Simulation summary

compound  space group  system  method  remark  result
monoclinic HfO2  P21/c  Pb on Hf's site, net spin 1 μB at charge -1 and 0 μB at charge -2  HISS  one charge is never the lowest (negative U); the host also self-traps holes; such values missed their lab check  vertical luminescence energy for valence-band hole capture, initial defect charge -2 2.55 eV; E_abs for hole photoemission to the valence band from q = -1 (vertical) 4.87 eV
Ag at the Mo Σ3 (111) symmetric tilt GB with [1-10] tilt axis (bcc)  -  one impurity atom per 0.69 nm²  DFT-r2SCAN  only its sign was checked against measurements  solute-induced change in the work of separation per solute atom in the Rice-Wang model, lowest-energy site on either fracture surface (negative = embrittling) -0.99 eV; areal change in separation energy caused by the solute, for the most favorable site on either fracture surface -0.23 J/m2
O interstitial in amorphous InGaZnO4 (cooling rate 3 K/ps)  -  where the defect of charge 0 is a peroxide species, first O coordinated to Zn at 2.05 Å and In at 2.24 and 2.26 Å, second to In at 2.13 and 2.17 Å  DD-PBE0  a learned potential made the glass; not checked against measurements, and a related check on crystals missed; one site in one model; includes a lasting rearrangement of the glass  (0/-2) CTL below the CBM 1.34 eV; (0/-2) CTL above the VBM 2.25 eV
gas-phase reaction TiCp(OMe)3 + NH3 → TiCp(NH2)(OMe)2 + MeOH  -  -  r2SCAN-D4//PBE0-D3(BJ)  not checked against measurements; the saddle lies below the separated products; the barrier from the reactants' complex may be much higher  enthalpy of activation, ΔH‡, at T = 298 K for a single step, with separated reactants as the zero of enthalpy 58.5 kJ/mol
InP(100)-(2×2), ending in P dimers with one H each  -  etch step *In + *PH2 + HF(g) → *In-F + PH3(g) (HF turning PH2 into PH3; once the site has reacted with 1 HF), 1.39 nm² cell  transition-state theory on HSE06-D3(BJ)//r2SCAN+rVV10  not checked against measurements; a spin crossing wasn't calculated; the products lie above the transition state  log10 of the rate per vacant site in s⁻¹ for barrier crossing from the gas phase, 1 Torr and 25 °C 0.7; log10 of the rate per vacant site in s⁻¹ for barrier crossing from the gas phase, 1 Torr and 250 °C 1.4; log10 of the rate per vacant site in s⁻¹ for barrier crossing from the gas phase, 1 Torr and 600 °C 1.9; log10 of the rate constant (s⁻¹) from the adsorbed state at 25 °C 2.6; log10 of the rate constant (s⁻¹) from the adsorbed state at 250 °C 6.6; log10 of the rate constant (s⁻¹) from the adsorbed state at 600 °C 8.7
Si  -  Co_i–C_Si pair, charge 0, C2v symmetry, local vibrational mode: the 2nd highest of 3 found about its light atoms  RPBE at r2SCAN's lattice  further local modes may be missing  harmonic wavenumber for a supercell of 64 lattice sites with single-k-point sampling 604 cm⁻¹
α-cristobalite SiO2(101) surface with 4.9 single silanol groups per nm²  -  O atom (in C3H8AlO2; bonded to C and Al; accepting an H bond from O) of the adsorbed product of the step O-AlMe(OiPr)* + H2O → O-Al(OH)(OiPr)* + CH4 (earlier: AlMe2(OiPr) monomer binds at O-H and loses Me as CH4), at a coverage of 0.61/nm²  HSE06 ΔSCF on r2SCAN+rVV10 geometries  its lab check passed, but had no case like this; the product may have lower forms  O 1s BE (vs. E_vac of the adsorbate-free surface, one-point calibration to experiment) 536.82 eV; O 1s binding energy shift relative to the substrate peak -1.14 eV
the gas-phase reaction Mo((CH3)3CN)2(N(CH3)2)2 → Mo((CH3)3CN)2(CH3NCH2) + HN(CH3)2  -  -  transition-state theory on ωB97M-V//PBE0-D3(BJ) with Lindemann falloff  this method missed its lab check on main-group rates; the saddle lies below the separated products  base-10 logarithm of the reaction rate constant in s⁻¹ at 300 °C in N2 at 100 Pa -3.1
SiO2 on 4H-SiC(0001) and (000-1) (model 2)  -  C atom (bonded to 4 Si at 1.74 to 1.84 Å; 2.2 Å from the defect's centre; 1.8 Å into the 4H-SiC from the interface at the Si face (0001) of 4H-SiC) at a C dangling bond (backed by three Si, a C adatom over a second-layer C) (charge 0; spin moment 1 μB; 0.4 Å into the amorphous SiO2 from the interface at the Si face (0001) of 4H-SiC) in a stack  PBEsol ΔSCF on HSE06 geometries  atoms' shifts narrowly missed their lab check; one small model of the interface; the mean of any spin-split line  C 1s binding energy shift with respect to the average in the interior of defect-free 4H-SiC -0.96 eV
Ru(0001), with a full layer of H in fcc hollows  -  N atom (bonded to H, C and N) of intact adsorbed 1,2,4-triazole, coverage 0.99 per nm²  PBEsol ΔSCF on r2SCAN+rVV10 geometries  not checked against measurements  core-level N 1s binding-energy shift (relative to N bonded to H, C and N in gaseous triazole, after adding the adsorbate-free surface's work function) -1.39 eV
gas-phase dissociative ionization e⁻ + Si(OMe)2(OiPr) → Si(OMe)2 + OiPr⁺ (rearranged) + 2 e⁻  -  -  PBE0-D3(BJ)//ωB97X-D3(BJ)  not checked against measurements  thermodynamic threshold (T = 0 K) 8.52 eV
gas-phase dissociation Se(OMe) → Se + OCH3  -  -  ωB97M-V//ωB97X-D3(BJ)  not checked against measurements  bond strength (BDE, 0 K) 2.34 eV